First-principles data

Within r2SCAN meta-GGA, In at the Ge position (In_Ge) (site 2 of 2) in monoclinic SnGe2SiSe8 (P2, monoclinic) (site fraction 1/8) is found to have a total spin magnetic moment of the cell of 0.933 Bohr magnetons and a largest on-site spin moment of 0.076 Bohr magnetons.
Within PET-MAD-S 1.6 (machine-learned potential), Bi at the Zr position (Bi_Zr) in a sheet of SnZrHfSe6 (site fraction 1/4) is found to have a substitution energy of 4.28 eV.
Se at the O position (Se_O) (site 1 of 3) in monoclinic potassium pyrovanadate (C2/m, monoclinic) (Se doping level: 14.3%) was studied in HSE06 hybrid DFT, where its lattice constant b equals 6.440 angstrom, its lattice parameter c equals 8.206 angstrom, its average nearest-neighbor distance at the 2-coordinate dopant site equals 2.433 angstrom and its volumetric strain based on volume per atom equals 17.24 %.
Sn at the Bi position (Sn_Bi) (site 2 of 2) in monoclinic Bi2IrO6 (Pc, monoclinic) (Sn doping level: 12.5%) was studied in r2SCAN meta-GGA (remark: doubtful: the cells may differ in a second way, such as a distortion that only some of them made, so their differences needn't come from the stated change), where its volumetric strain based on volume per atom equals -2.091 %.
The (110) facet of orthorhombic Ni3Cs2S4 (Fmmm, orthorhombic) (film 7.6 angstroms in thickness) was studied in PET-OMat-S (machine-learned potential), where its surface energy γ equals 0.66 J/m².
Within DFT (PBEsol), Fe6Pt2PdNi (P4mm) is found to have a length of lattice vector a of 2.669 angstrom and a lattice parameter c of 17.49 angstrom.
A neutral Ti-site vacancy (V_Ti) in monoclinic MnTiO4 (P21/c, monoclinic) (36-atom supercell, referenced to the pure elements) was studied in vdW-DF-C09 (remark: doubtful: it includes the strain energy of another functional's geometry), where its formation energy E_f equals 12.22 eV.
Within PBEsol+DMFT, a neutral N vacancy (6-fold site) in LiSr2Fe2N3 (C2/c) (32-atom cell) is found to have a largest paramagnetic-state d-shell local moment at long times of 2.242 Bohr magnetons and a largest instantaneous d-shell moment m_inst of 2.600 Bohr magnetons.
monoclinic SnZnAgCuS4 (P21, monoclinic) was studied in r2SCAN meta-GGA, where its alloy formation enthalpy from the Pmc21 parent compounds Cu2ZnSnS4 and Ag2ZnSnS4 equals 2.064 meV/atom.
orthorhombic Mo6Nb5Ti (Immm, orthorhombic) was studied in HISS, where its DOS within ~0.4 eV of EF equals 0.765 states/eV per atom.
Within r²SCAN+D3(BJ), a freestanding sheet of rhombohedral PbLa2I2 (R-3m, rhombohedral) (2 layers thick) is found to have an E_vac − E_CBM of 4.01 eV.
Within DFT (PBEsol), a (0001) surface slab of Co2Fe2Ge (≈12-Å-thick layer with the outermost Fe substituted by Ru, indices in the ordered crystal's lattice basis) is found to have a DOS within ~0.2 eV of EF of 0.895 states/eV per atom, a DOS spin polarization near EF of -38.77 % and a largest on-site spin moment of 2.440 Bohr magnetons.
Cd at the Ir position (Cd_Ir) in tetragonal iridium oxide (P42/mnm, tetragonal) (site fraction 1/8) was studied in r2SCAN meta-GGA, where its substitution energy equals 0.95 eV.
orthorhombic PdCo (Pmma, orthorhombic) was studied in DFT (PBEsol) (remark: doubtful), where its DOS within ~0.4 eV of EF equals 1.144 states/eV per atom, its largest on-site spin moment equals 1.897 Bohr magnetons and its enthalpy of mixing ΔH_mix with respect to pure P63/mmc cobalt and P63/mmc palladium equals 51.18 meV/atom. Experimentally, PdCo (phase not stated) has an ordered moment of 1.97 μB (for Co, neutron diffraction).
Within HSEsol, ZrCuGe (Pnma) is found to have a DOS within ~0.4 eV of EF of 0.313 states/eV per atom.
tetragonal In2CuAsSe2 (I-4m2, tetragonal) was studied in DFT-LDA, where its computed gap between the highest occupied and lowest unoccupied levels equals 0.000 eV.